Calculated properties

Within DFT-HSE06, Mn on Sn's site in rutile SnO2 (P42/mnm) (charge -1, spin 2, about C2h symmetry, nucleus: Sn with 6 O at 2.04 to 2.08 Å, 3.69 Å from the atom with the most spin, mean of 4 alike) (remark: the isotropic part lacks core polarization) is found to have a principal ¹¹⁹Sn hyperfine value (smallest in size) of -23.7 MHz, a principal ¹¹⁹Sn hyperfine value (middle in size) of -24.0 MHz and a principal ¹¹⁹Sn hyperfine value (largest in size) of -26.9 MHz.